Calculated properties

TPSSh gives ZrGe2N4 [Cc] a theoretical largest eigenvalue gap in the neighborhood of the Fermi level of 2.331 eV and a theoretical E_gap (HOMO-LUMO) of 2.331 eV.

DFT-HSE06 gives a (100)-oriented Cu8Sn surface [No. 139] (7.8 Å thick) (remark: doubtful) an electronic DOS in a window of about ±0.2 eV centered on the Fermi energy of 0.255 states/eV per atom.

DFT-HSE06 gives a (11-20)-oriented AgCo3Cu2 surface [No. 156] (3.8 Å thick) a theoretical band-gap energy of 0.00 eV.

HISS gives Ta substituting for Ti in TiNb2Mo5 [I4/mmm] (1 in 4) an electronic DOS in a window of about ±0.4 eV centered on the Fermi energy of 0.599 states/eV per atom.